Relaxed structures from a DFT study of Cu on Ga's site at the Ga core of the Lomer edge dislocation in GaP (F-43m)

They can include metastable forms and reference structures, such as a clean host or a free molecule. Learned potentials proposed many of the starting structures, and made any amorphous part.

The defect in the dipole's cell (CuGa279P280, charge -2), relaxed in r2SCAN:
560
Lattice="19.1433 -19.3605 -1.9294 19.1434 19.3605 1.9258 0 0 15.4207" pbc="T T T"
Ga 19.171 -17.299 -0.002
P 17.375 -15.856 -0.002
P 21.187 -15.92 -0.003
Ga 19.66 -11.764 -0.004
Ga 23.493 -11.809 -0.005
Ga 15.909 -11.669 -0.003
Ga 12.146 -11.509 -0.002
P 25.489 -10.461 -0.003
P 21.597 -10.383 -0.004
P 10.208 -10.256 -0.002
P 14.077 -10.261 -0.003
P 17.82 -10.333 -0.005
Ga 8.292 -6.424 0.006
Ga 12.121 -6.415 0.004
Ga 15.863 -6.303 -0.003
Ga 19.586 -6.213 -0.003
Ga 23.45 -6.203 -0.003
Ga 27.382 -6.137 -0.003
Ga 31.318 -6.137 -0.003
P 10.202 -5.178 0.013
P 6.463 -5.025 -0.001
P 13.949 -5.017 -0.005
P 17.65 -4.834 -0.006
P 21.466 -4.824 -0.003
P 25.358 -4.772 -0.002
P 33.342 -4.772 -0.004
P 29.35 -4.679 -0.003
Ga 9.017 -1.182 0.009
Ga 11.435 -1.211 0.001
Ga 5.338 -0.788 -0.002
Ga 15.08 -0.79 -0.008
Ga 1.475 -0.71 0
Ga 18.938 -0.71 -0.004
Ga 22.832 -0.667 -0.002
Ga 35.869 -0.666 -0.004
Ga 26.775 -0.581 -0.003
Ga 31.926 -0.581 -0.003
P 18.789 -18.646 1.926
Ga 21.398 -14.552 1.925
Ga 17.593 -14.5 1.925
P 23.406 -13.203 1.925
P 19.55 -13.13 1.925
P 15.839 -12.995 1.925
Ga 10.208 -8.968 1.927
Ga 14.07 -8.971 1.927
Ga 17.824 -8.995 1.925
Ga 21.6 -8.993 1.925
Ga 25.482 -9.03 1.925
P 8.268 -7.715 1.931
P 12.143 -7.711 1.929
P 15.947 -7.625 1.924
P 19.69 -7.587 1.924
P 23.532 -7.61 1.925
P 27.413 -7.574 1.925
Ga 10.209 -3.884 1.928
Ga 6.582 -3.717 1.928
Ga 13.836 -3.719 1.928
Ga 17.46 -3.48 1.925
Ga 21.284 -3.447 1.925
Ga 25.229 -3.37 1.925
Ga 33.47 -3.37 1.924
Ga 29.35 -3.239 1.925
P 8.453 -2.429 1.928
P 11.964 -2.433 1.938
P 4.923 -2.127 1.926
P 15.493 -2.127 1.924
P 19.282 -2.062 1.925
P 23.146 -2.032 1.926
P 35.555 -2.032 1.924
P 27.156 -1.927 1.925
P 31.545 -1.927 1.925
Ga 7.864 1.829 1.925
Ga 12.564 1.824 1.92
Ga 3.89 2.013 1.927
Ga 16.529 2.012 1.924
Ga 20.389 2.059 1.925
Ga 24.163 2.122 1.925
Ga 34.541 2.124 1.924
Ga 27.701 2.564 1.925
Ga 31.002 2.564 1.924
P 10.208 2.982 1.925
P 5.992 3.329 1.927
P 14.428 3.332 1.926
P 18.374 3.441 1.926
P 22.185 3.502 1.925
P 25.758 3.767 1.925
P 32.945 3.767 1.924
P 29.352 4.112 1.925
Ga 8.267 7.412 1.926
Ga 12.147 7.41 1.926
Ga 16.069 7.556 1.928
Ga 19.898 7.595 1.925
Ga 23.649 7.688 1.925
Ga 27.414 7.85 1.925
P 10.207 8.877 1.927
P 14.069 8.899 1.927
P 17.965 8.98 1.927
P 21.738 9.026 1.925
P 25.481 9.096 1.925
Ga 19.968 13.145 1.925
Ga 23.69 13.053 1.925
Ga 16.105 13.156 1.926
P 18.09 14.536 1.926
P 21.905 14.524 1.925
Ga 19.171 -17.299 3.853
P 17.375 -15.855 3.854
P 21.187 -15.919 3.853
Ga 19.662 -11.766 3.854
Ga 23.493 -11.809 3.854
Ga 15.912 -11.672 3.854
Ga 12.147 -11.512 3.854
P 25.49 -10.461 3.852
P 21.597 -10.384 3.854
P 10.207 -10.26 3.854
P 14.08 -10.266 3.854
P 17.822 -10.335 3.854
Ga 8.295 -6.419 3.855
Ga 12.12 -6.416 3.854
Ga 15.872 -6.312 3.854
Ga 19.592 -6.217 3.853
Ga 23.453 -6.204 3.853
Ga 27.383 -6.137 3.853
Ga 31.317 -6.138 3.853
P 10.206 -5.165 3.854
P 6.46 -5.027 3.855
P 13.958 -5.029 3.854
P 17.657 -4.839 3.853
P 21.469 -4.825 3.853
P 25.36 -4.772 3.853
P 33.341 -4.772 3.852
P 29.35 -4.679 3.853
Ga 9.001 -1.193 3.854
Ga 11.422 -1.195 3.854
Ga 5.331 -0.79 3.855
Ga 15.088 -0.794 3.854
Ga 1.472 -0.711 3.855
Ga 18.943 -0.712 3.853
Ga 22.834 -0.667 3.853
Ga 35.868 -0.666 3.852
Ga 26.776 -0.581 3.853
Ga 31.926 -0.58 3.852
P 7.43 0.515 3.855
P 12.989 0.515 3.854
P 3.524 0.667 3.855
P 16.893 0.667 3.853
P 20.77 0.714 3.854
P 24.651 0.795 3.853
P 34.052 0.797 3.852
P 28.232 1.287 3.853
P 30.471 1.287 3.852
Ga 10.208 4.444 3.854
Ga 6.153 4.713 3.855
Ga 14.266 4.711 3.854
Ga 18.162 4.807 3.854
Ga 21.966 4.858 3.853
Ga 25.659 5.088 3.853
Ga 33.044 5.089 3.852
Ga 29.352 5.358 3.852
P 8.248 5.968 3.854
P 12.168 5.966 3.854
P 16.154 6.16 3.854
P 20.01 6.229 3.853
P 23.72 6.363 3.852
P 27.419 6.567 3.852
P 31.284 6.568 3.851
Ga 10.207 10.322 3.854
Ga 14.075 10.33 3.854
Ga 17.96 10.37 3.854
Ga 21.734 10.365 3.853
Ga 25.487 10.385 3.855
P 23.611 11.734 3.853
P 12.144 11.787 3.854
P 16.026 11.751 3.854
P 19.87 11.775 3.853
Ga 18.272 15.913 3.854
Ga 22.098 15.882 3.853
P 20.276 17.298 3.853
P 18.791 -18.646 5.781
Ga 21.4 -14.554 5.783
Ga 17.594 -14.5 5.782
P 23.41 -13.207 5.782
P 19.552 -13.132 5.783
P 15.839 -12.995 5.783
Ga 10.208 -8.968 5.781
Ga 14.07 -8.971 5.78
Ga 17.823 -8.994 5.782
Ga 21.6 -8.992 5.782
Ga 25.482 -9.03 5.78
P 8.268 -7.715 5.778
P 12.143 -7.711 5.779
P 15.947 -7.625 5.784
P 19.689 -7.587 5.782
P 23.532 -7.61 5.781
P 27.414 -7.574 5.78
Ga 10.209 -3.884 5.781
Ga 6.582 -3.717 5.782
Ga 13.836 -3.719 5.78
Ga 17.46 -3.48 5.782
Ga 21.284 -3.447 5.781
Ga 25.229 -3.37 5.781
Ga 33.47 -3.37 5.78
Ga 29.35 -3.239 5.78
P 8.453 -2.429 5.781
P 11.964 -2.433 5.771
P 4.923 -2.127 5.784
P 15.493 -2.127 5.783
P 19.282 -2.062 5.782
P 23.146 -2.032 5.781
P 35.555 -2.032 5.779
P 27.156 -1.927 5.78
P 31.545 -1.927 5.78
Ga 7.864 1.829 5.785
Ga 12.565 1.824 5.788
Ga 3.89 2.013 5.784
Ga 16.529 2.012 5.783
Ga 20.389 2.06 5.782
Ga 24.163 2.123 5.781
Ga 34.541 2.124 5.78
Ga 27.701 2.564 5.781
Ga 31.003 2.564 5.779
P 10.208 2.983 5.783
P 5.992 3.329 5.782
P 14.428 3.332 5.782
P 18.374 3.441 5.782
P 22.185 3.503 5.781
P 25.758 3.767 5.781
P 32.945 3.768 5.78
P 29.352 4.113 5.78
Ga 8.268 7.412 5.782
Ga 12.147 7.41 5.782
Ga 16.069 7.556 5.781
Ga 19.897 7.594 5.781
Ga 23.646 7.684 5.781
Ga 27.413 7.848 5.78
P 10.208 8.877 5.782
P 14.069 8.899 5.781
P 17.964 8.98 5.78
P 21.737 9.025 5.781
P 25.477 9.09 5.781
Ga 19.967 13.144 5.782
Ga 23.688 13.05 5.781
Ga 16.104 13.156 5.782
P 18.088 14.536 5.782
P 21.903 14.523 5.781
Ga 19.175 -17.299 7.709
P 17.378 -15.857 7.71
P 21.193 -15.924 7.71
Ga 19.66 -11.764 7.71
Ga 23.493 -11.808 7.709
Ga 15.909 -11.669 7.71
Ga 12.147 -11.509 7.71
P 25.49 -10.461 7.708
P 21.597 -10.383 7.709
P 10.208 -10.256 7.711
P 14.077 -10.261 7.711
P 17.82 -10.333 7.712
Ga 8.292 -6.424 7.703
Ga 12.121 -6.415 7.704
Ga 15.863 -6.302 7.711
Ga 19.586 -6.213 7.71
Ga 23.451 -6.203 7.708
Ga 27.382 -6.137 7.708
Ga 31.318 -6.138 7.708
P 10.202 -5.178 7.696
P 6.463 -5.025 7.71
P 13.949 -5.017 7.713
P 17.65 -4.834 7.713
P 21.466 -4.824 7.709
P 25.358 -4.772 7.709
P 33.342 -4.772 7.707
P 29.35 -4.679 7.708
Ga 9.017 -1.182 7.699
Ga 11.435 -1.211 7.708
Ga 5.338 -0.787 7.712
Ga 15.08 -0.789 7.715
Ga 1.475 -0.709 7.711
Ga 18.939 -0.71 7.71
Ga 22.832 -0.666 7.709
Ga 35.869 -0.666 7.707
Ga 26.775 -0.58 7.708
Ga 31.926 -0.58 7.708
P 7.434 0.516 7.713
P 12.987 0.514 7.713
P 3.527 0.666 7.712
P 16.89 0.668 7.71
P 20.768 0.713 7.709
P 24.65 0.795 7.708
P 34.053 0.797 7.707
P 28.232 1.287 7.709
P 30.471 1.287 7.707
Ga 10.207 4.446 7.714
Ga 6.157 4.706 7.715
Ga 14.27 4.716 7.71
Ga 18.162 4.807 7.71
Ga 21.966 4.858 7.71
Ga 25.659 5.088 7.709
Ga 33.045 5.089 7.708
Ga 29.352 5.358 7.708
P 8.248 5.969 7.709
P 12.169 5.967 7.708
P 16.157 6.163 7.706
P 20.01 6.229 7.709
P 23.72 6.363 7.71
P 27.419 6.566 7.709
P 31.284 6.567 7.708
Ga 10.207 10.321 7.71
Ga 14.075 10.329 7.71
Ga 17.958 10.368 7.709
Ga 21.734 10.365 7.709
Ga 25.487 10.385 7.706
P 16.025 11.75 7.709
P 23.611 11.734 7.708
P 12.144 11.786 7.71
P 19.869 11.774 7.709
Ga 18.272 15.913 7.709
Ga 22.098 15.882 7.709
P 20.276 17.298 7.709
P 18.802 -18.648 9.636
Ga 21.4 -14.553 9.636
Ga 17.594 -14.499 9.637
P 23.409 -13.206 9.636
P 19.551 -13.132 9.637
P 15.838 -12.995 9.637
Ga 10.209 -8.961 9.637
Ga 14.065 -8.963 9.637
Ga 17.817 -8.988 9.638
Ga 21.597 -8.991 9.636
Ga 25.481 -9.03 9.635
P 8.272 -7.706 9.638
P 12.141 -7.699 9.638
P 15.941 -7.616 9.641
P 19.686 -7.585 9.637
P 23.53 -7.609 9.636
P 27.413 -7.574 9.635
Ga 10.225 -3.892 9.619
Ga 6.59 -3.71 9.638
Ga 13.778 -3.678 9.627
Ga 17.436 -3.467 9.639
Ga 21.276 -3.444 9.636
Ga 25.226 -3.369 9.636
Ga 33.472 -3.37 9.635
Ga 29.349 -3.239 9.636
P 8.47 -2.435 9.621
P 4.931 -2.124 9.641
P 15.469 -2.116 9.647
P 19.271 -2.061 9.638
P 23.141 -2.032 9.637
P 35.558 -2.031 9.635
P 27.154 -1.927 9.636
P 31.546 -1.927 9.635
Ga 7.89 1.824 9.647
Ga 3.901 2.012 9.64
Ga 16.522 2.014 9.641
Ga 20.387 2.06 9.638
Ga 24.163 2.123 9.636
Ga 34.543 2.124 9.635
Ga 27.701 2.564 9.637
Ga 31.003 2.563 9.635
P 10.212 2.985 9.634
P 6.005 3.318 9.642
P 14.429 3.336 9.629
P 18.372 3.439 9.637
P 22.184 3.502 9.637
P 25.758 3.766 9.636
P 32.946 3.767 9.635
P 29.352 4.112 9.636
Ga 8.268 7.411 9.638
Ga 12.147 7.407 9.638
Ga 16.068 7.552 9.637
Ga 19.898 7.594 9.637
Ga 23.649 7.688 9.637
Ga 27.414 7.85 9.636
P 10.208 8.876 9.637
P 14.068 8.898 9.637
P 17.963 8.978 9.637
P 21.738 9.025 9.637
P 25.48 9.096 9.637
Ga 19.968 13.145 9.637
Ga 23.69 13.053 9.636
Ga 16.105 13.156 9.637
P 18.09 14.536 9.637
P 21.905 14.524 9.637
P 11.91 -2.39 9.652
Ga 12.575 1.809 9.666
Ga 19.175 -17.299 11.563
P 17.378 -15.857 11.563
P 21.193 -15.924 11.562
Ga 19.66 -11.764 11.564
Ga 23.492 -11.808 11.562
Ga 15.908 -11.668 11.564
Ga 12.146 -11.508 11.564
P 25.489 -10.461 11.563
P 21.596 -10.383 11.563
P 10.208 -10.255 11.565
P 14.076 -10.26 11.564
P 17.82 -10.333 11.564
Ga 8.303 -6.41 11.565
Ga 12.118 -6.399 11.564
Ga 15.846 -6.285 11.564
Ga 19.581 -6.21 11.564
Ga 23.448 -6.202 11.563
Ga 27.381 -6.137 11.563
Ga 31.317 -6.138 11.563
P 10.204 -5.152 11.565
P 6.465 -5.021 11.565
P 13.937 -4.99 11.564
P 17.645 -4.83 11.564
P 21.463 -4.822 11.563
P 25.357 -4.772 11.563
P 33.342 -4.773 11.562
P 29.35 -4.679 11.563
Ga 9.143 -1.271 11.565
Cu 11.62 -1.297 11.565
Ga 5.387 -0.788 11.565
Ga 15.01 -0.754 11.564
Ga 1.491 -0.709 11.566
Ga 18.925 -0.705 11.564
Ga 22.829 -0.666 11.564
Ga 35.875 -0.666 11.562
Ga 26.775 -0.58 11.563
Ga 31.929 -0.58 11.563
P 7.528 0.472 11.565
P 12.907 0.495 11.564
P 3.558 0.658 11.566
P 16.87 0.66 11.564
P 20.763 0.711 11.564
P 24.649 0.795 11.563
P 34.057 0.796 11.562
P 28.233 1.286 11.564
P 30.472 1.286 11.562
Ga 10.206 4.441 11.565
Ga 6.156 4.708 11.565
Ga 14.268 4.705 11.564
Ga 18.162 4.806 11.564
Ga 21.966 4.858 11.564
Ga 25.659 5.088 11.564
Ga 33.044 5.089 11.563
Ga 29.352 5.358 11.563
P 8.248 5.969 11.565
P 12.169 5.963 11.565
P 16.154 6.158 11.565
P 20.01 6.228 11.564
P 23.721 6.364 11.564
P 27.419 6.567 11.563
P 31.284 6.568 11.563
Ga 10.207 10.321 11.565
Ga 14.075 10.328 11.565
Ga 17.959 10.368 11.564
Ga 21.736 10.367 11.564
Ga 25.492 10.391 11.564
P 16.026 11.75 11.565
P 23.613 11.737 11.564
P 12.144 11.786 11.565
P 19.87 11.774 11.564
Ga 18.275 15.914 11.565
Ga 22.104 15.885 11.565
P 20.281 17.3 11.565
P 18.791 -18.646 13.491
Ga 21.4 -14.554 13.489
Ga 17.593 -14.5 13.491
P 23.409 -13.207 13.488
P 19.551 -13.132 13.49
P 15.838 -12.995 13.491
Ga 10.209 -8.961 13.492
Ga 14.065 -8.963 13.491
Ga 17.817 -8.988 13.489
Ga 21.597 -8.991 13.49
Ga 25.481 -9.029 13.49
P 8.272 -7.706 13.492
P 12.141 -7.699 13.49
P 15.941 -7.616 13.487
P 19.686 -7.585 13.49
P 23.53 -7.609 13.49
P 27.413 -7.574 13.49
Ga 10.225 -3.892 13.511
Ga 6.59 -3.71 13.492
Ga 13.778 -3.678 13.501
Ga 17.436 -3.467 13.489
Ga 21.276 -3.444 13.491
Ga 25.226 -3.369 13.491
Ga 33.472 -3.37 13.489
Ga 29.349 -3.239 13.49
P 8.47 -2.435 13.508
P 11.909 -2.39 13.478
P 4.931 -2.124 13.49
P 15.469 -2.116 13.481
P 19.271 -2.061 13.49
P 23.141 -2.032 13.491
P 35.558 -2.031 13.489
P 27.154 -1.928 13.49
P 31.546 -1.927 13.49
Ga 7.89 1.824 13.483
Ga 12.575 1.809 13.463
Ga 3.901 2.012 13.491
Ga 16.522 2.014 13.486
Ga 20.387 2.06 13.491
Ga 24.163 2.123 13.491
Ga 34.543 2.124 13.49
Ga 27.701 2.564 13.491
Ga 31.003 2.563 13.49
P 10.212 2.985 13.495
P 6.005 3.318 13.488
P 14.429 3.336 13.499
P 18.373 3.439 13.492
P 22.184 3.502 13.491
P 25.758 3.767 13.491
P 32.946 3.767 13.49
P 29.352 4.112 13.49
Ga 8.268 7.412 13.492
Ga 12.147 7.408 13.491
Ga 16.068 7.552 13.492
Ga 19.898 7.594 13.491
Ga 23.649 7.689 13.491
Ga 27.414 7.851 13.491
P 10.208 8.876 13.492
P 14.069 8.898 13.492
P 17.963 8.978 13.492
P 21.738 9.026 13.491
P 25.481 9.096 13.491
Ga 19.969 13.145 13.492
Ga 23.693 13.055 13.491
Ga 16.105 13.156 13.492
P 18.09 14.536 13.492
P 21.905 14.524 13.491
P 7.434 0.515 15.417
P 12.987 0.514 15.416
P 3.527 0.666 15.42
P 16.89 0.667 15.417
P 20.768 0.713 15.419
P 24.65 0.795 15.418
P 34.053 0.797 15.417
P 28.232 1.287 15.419
P 30.471 1.287 15.417
Ga 10.207 4.446 15.416
Ga 6.157 4.706 15.415
Ga 14.27 4.715 15.418
Ga 18.162 4.806 15.418
Ga 21.967 4.858 15.418
Ga 25.659 5.088 15.418
Ga 33.044 5.089 15.417
Ga 29.352 5.358 15.418
P 8.248 5.969 15.421
P 12.169 5.967 15.421
P 16.157 6.163 15.423
P 20.01 6.229 15.419
P 23.721 6.364 15.418
P 27.419 6.567 15.418
P 31.284 6.568 15.417
Ga 10.207 10.321 15.419
Ga 14.075 10.329 15.42
Ga 17.959 10.368 15.419
Ga 21.736 10.367 15.418
Ga 25.492 10.391 15.418
P 16.026 11.75 15.419
P 23.613 11.737 15.418
P 12.144 11.786 15.42
P 19.87 11.774 15.419
Ga 18.275 15.914 15.419
Ga 22.104 15.885 15.418
P 20.281 17.299 15.418
